CaFeNiGe2 (I-4m2, No. 119)
functional: r²SCAN
plasma energy: 3.21 eV
root-mean-square Fermi velocity: 3.82 ×10⁵ m/s
figure of merit ρ_0λ: 18.8 ×10⁻¹⁶ Ω m²
min. plasma freq.: 1.10 eV
highest plasma frequency ω_p in any direction: 3.86 eV
electrical resistivity times electron mean free path (ρ·λ) for transport along the best axis: 13.2 ×10⁻¹⁶ Ω m²

ThCr4Al8 (I4/mmm, No. 139)
functional: r²SCAN
plasma energy: 2.22 eV
root-mean-square Fermi velocity: 2.93 ×10⁵ m/s
figure of merit ρ_0λ: 31.3 ×10⁻¹⁶ Ω m²
min. plasma freq.: 1.79 eV
highest plasma frequency ω_p in any direction: 2.40 eV
electrical resistivity times electron mean free path (ρ·λ) for transport along the best axis: 27.2 ×10⁻¹⁶ Ω m²

MnCu5Al2 (P4/mmm, No. 123)
functional: r²SCAN
plasma energy: 5.60 eV
root-mean-square Fermi velocity: 7.62 ×10⁵ m/s
figure of merit ρ_0λ: 12.8 ×10⁻¹⁶ Ω m²
min. plasma freq.: 3.89 eV
highest plasma frequency ω_p in any direction: 6.29 eV
electrical resistivity times electron mean free path (ρ·λ) for transport along the best axis: 10.2 ×10⁻¹⁶ Ω m²

LaNiAu (P21/c)
functional: r²SCAN
plasma energy: 2.77 eV
root-mean-square Fermi velocity: 3.16 ×10⁵ m/s
figure of merit ρ_0λ: 21.9 ×10⁻¹⁶ Ω m²
min. plasma freq.: 2.42 eV
highest plasma frequency ω_p in any direction: 3.01 eV
electrical resistivity times electron mean free path (ρ·λ) for transport along the best axis: 19.4 ×10⁻¹⁶ Ω m²

Pd2RuO6 (P4_2/mnm, No. 136)
functional: r²SCAN
plasma energy: 1.58 eV
root-mean-square Fermi velocity: 1.54 ×10⁵ m/s
figure of merit ρ_0λ: 35.8 ×10⁻¹⁶ Ω m²
min. plasma freq.: 1.49 eV
highest plasma frequency ω_p in any direction: 1.63 eV
electrical resistivity times electron mean free path (ρ·λ) for transport along the best axis: 34.7 ×10⁻¹⁶ Ω m²

Ba2CaPd9 (R-3m, No. 166)
functional: r²SCAN
plasma energy: 2.59 eV
root-mean-square Fermi velocity: 2.45 ×10⁵ m/s
figure of merit ρ_0λ: 23.2 ×10⁻¹⁶ Ω m²
min. plasma freq.: 2.00 eV
highest plasma frequency ω_p in any direction: 2.85 eV
electrical resistivity times electron mean free path (ρ·λ) for transport along the best axis: 20.2 ×10⁻¹⁶ Ω m²

Hf4AgSi4 (C2/m, No. 12)
functional: r²SCAN
plasma energy: 3.20 eV
root-mean-square Fermi velocity: 4.58 ×10⁵ m/s
figure of merit ρ_0λ: 23.1 ×10⁻¹⁶ Ω m²
min. plasma freq.: 3.06 eV
highest plasma frequency ω_p in any direction: 3.44 eV
electrical resistivity times electron mean free path (ρ·λ) for transport along the best axis: 20.1 ×10⁻¹⁶ Ω m²

Sr3La2N4 (C2/m, No. 12)
functional: r²SCAN
plasma energy: 0.39 eV
root-mean-square Fermi velocity: 1.34 ×10⁵ m/s
figure of merit ρ_0λ: 491 ×10⁻¹⁶ Ω m²
min. plasma freq.: 0.25 eV
highest plasma frequency ω_p in any direction: 0.53 eV
electrical resistivity times electron mean free path (ρ·λ) for transport along the best axis: 282 ×10⁻¹⁶ Ω m²

CsCl-type TiRu
functional: r²SCAN
plasma energy: 4.75 eV
root-mean-square Fermi velocity: 7.41 ×10⁵ m/s
figure of merit ρ_0λ: 16.4 ×10⁻¹⁶ Ω m²

La4SbAs2S (Imma, No. 74)
functional: r²SCAN+rVV10
plasma energy: 3.24 eV
root-mean-square Fermi velocity: 6.66 ×10⁵ m/s
figure of merit ρ_0λ: 31.4 ×10⁻¹⁶ Ω m²
min. plasma freq.: 3.23 eV
highest plasma frequency ω_p in any direction: 3.26 eV
electrical resistivity times electron mean free path (ρ·λ) for transport along the best axis: 31.3 ×10⁻¹⁶ Ω m²

Au2AlBi (R-3m)
functional: r²SCAN
plasma energy: 7.47 eV
root-mean-square Fermi velocity: 11.4 ×10⁵ m/s
figure of merit ρ_0λ: 10.2 ×10⁻¹⁶ Ω m²
min. plasma freq.: 7.09 eV
highest plasma frequency ω_p in any direction: 8.18 eV
electrical resistivity times electron mean free path (ρ·λ) for transport along the best axis: 8.79 ×10⁻¹⁶ Ω m²

BaMg4Ge3 (P4/mmm)
functional: r²SCAN
plasma energy: 1.06 eV
root-mean-square Fermi velocity: 3.65 ×10⁵ m/s
figure of merit ρ_0λ: 175 ×10⁻¹⁶ Ω m²
min. plasma freq.: 1.01 eV
highest plasma frequency ω_p in any direction: 1.08 eV
electrical resistivity times electron mean free path (ρ·λ) for transport along the best axis: 167 ×10⁻¹⁶ Ω m²

La3Ni3Ge2 (Cmcm, No. 63)
functional: r²SCAN
plasma energy: 1.95 eV
root-mean-square Fermi velocity: 2.36 ×10⁵ m/s
figure of merit ρ_0λ: 33.2 ×10⁻¹⁶ Ω m²
min. plasma freq.: 1.53 eV
highest plasma frequency ω_p in any direction: 2.47 eV
electrical resistivity times electron mean free path (ρ·λ) for transport along the best axis: 22.0 ×10⁻¹⁶ Ω m²

La3Rh7Sn2 (R-3m, No. 166)
functional: r²SCAN
plasma energy: 2.49 eV
root-mean-square Fermi velocity: 2.06 ×10⁵ m/s
figure of merit ρ_0λ: 18.5 ×10⁻¹⁶ Ω m²
min. plasma freq.: 2.33 eV
highest plasma frequency ω_p in any direction: 2.80 eV
electrical resistivity times electron mean free path (ρ·λ) for transport along the best axis: 14.7 ×10⁻¹⁶ Ω m²

Ca2VIr3 (P6_3/mmc, No. 194)
functional: r²SCAN
plasma energy: 3.67 eV
root-mean-square Fermi velocity: 3.89 ×10⁵ m/s
figure of merit ρ_0λ: 16.7 ×10⁻¹⁶ Ω m²
min. plasma freq.: 3.35 eV
highest plasma frequency ω_p in any direction: 4.24 eV
electrical resistivity times electron mean free path (ρ·λ) for transport along the best axis: 14.1 ×10⁻¹⁶ Ω m²

LaZn5 (P6/mmm, No. 191)
functional: r²SCAN
plasma energy: 4.31 eV
root-mean-square Fermi velocity: 6.00 ×10⁵ m/s
figure of merit ρ_0λ: 17.2 ×10⁻¹⁶ Ω m²
min. plasma freq.: 3.96 eV
highest plasma frequency ω_p in any direction: 4.93 eV
electrical resistivity times electron mean free path (ρ·λ) for transport along the best axis: 13.4 ×10⁻¹⁶ Ω m²

SrAg6Sn6 (Immm, No. 71)
functional: r²SCAN
plasma energy: 4.74 eV
root-mean-square Fermi velocity: 7.70 ×10⁵ m/s
figure of merit ρ_0λ: 18.0 ×10⁻¹⁶ Ω m²
min. plasma freq.: 4.20 eV
highest plasma frequency ω_p in any direction: 5.10 eV
electrical resistivity times electron mean free path (ρ·λ) for transport along the best axis: 15.6 ×10⁻¹⁶ Ω m²

La2YTe3 (Immm, No. 71)
functional: r²SCAN+rVV10
plasma energy: 4.64 eV
root-mean-square Fermi velocity: 6.30 ×10⁵ m/s
figure of merit ρ_0λ: 15.5 ×10⁻¹⁶ Ω m²
min. plasma freq.: 4.21 eV
highest plasma frequency ω_p in any direction: 5.07 eV
electrical resistivity times electron mean free path (ρ·λ) for transport along the best axis: 13.3 ×10⁻¹⁶ Ω m²

Cu6GeNbS8 (P6_3mc, No. 186)
functional: r²SCAN
plasma energy: 1.55 eV
root-mean-square Fermi velocity: 2.00 ×10⁵ m/s
figure of merit ρ_0λ: 42.1 ×10⁻¹⁶ Ω m²
min. plasma freq.: 1.35 eV
highest plasma frequency ω_p in any direction: 1.63 eV
electrical resistivity times electron mean free path (ρ·λ) for transport along the best axis: 37.3 ×10⁻¹⁶ Ω m²

Cs3PaPu2Se6 (C2/m)
functional: r²SCAN+rVV10
plasma energy: 0.42 eV
root-mean-square Fermi velocity: 0.47 ×10⁵ m/s
figure of merit ρ_0λ: 152 ×10⁻¹⁶ Ω m²
min. plasma freq.: 0.26 eV
highest plasma frequency ω_p in any direction: 0.51 eV
electrical resistivity times electron mean free path (ρ·λ) for transport along the best axis: 106 ×10⁻¹⁶ Ω m²

MnPd4Ag3 (I4/mmm, No. 139)
functional: r²SCAN
plasma energy: 5.72 eV
root-mean-square Fermi velocity: 8.25 ×10⁵ m/s
figure of merit ρ_0λ: 13.9 ×10⁻¹⁶ Ω m²
min. plasma freq.: 5.69 eV
highest plasma frequency ω_p in any direction: 5.77 eV
electrical resistivity times electron mean free path (ρ·λ) for transport along the best axis: 13.5 ×10⁻¹⁶ Ω m²

Ba4YBi3O12 (Im-3m)
functional: r²SCAN
plasma energy: 1.78 eV
root-mean-square Fermi velocity: 3.25 ×10⁵ m/s
figure of merit ρ_0λ: 53.5 ×10⁻¹⁶ Ω m²

La2AuZn4Al3 (P-4m2)
functional: r²SCAN
plasma energy: 4.59 eV
root-mean-square Fermi velocity: 6.73 ×10⁵ m/s
figure of merit ρ_0λ: 16.4 ×10⁻¹⁶ Ω m²
min. plasma freq.: 4.22 eV
highest plasma frequency ω_p in any direction: 4.76 eV
electrical resistivity times electron mean free path (ρ·λ) for transport along the best axis: 14.7 ×10⁻¹⁶ Ω m²

ZrSnS2 (P6_3/mmc, No. 194)
functional: r²SCAN
plasma energy: 4.06 eV
root-mean-square Fermi velocity: 6.69 ×10⁵ m/s
figure of merit ρ_0λ: 22.4 ×10⁻¹⁶ Ω m²
min. plasma freq.: 2.41 eV
highest plasma frequency ω_p in any direction: 4.67 eV
electrical resistivity times electron mean free path (ρ·λ) for transport along the best axis: 17.1 ×10⁻¹⁶ Ω m²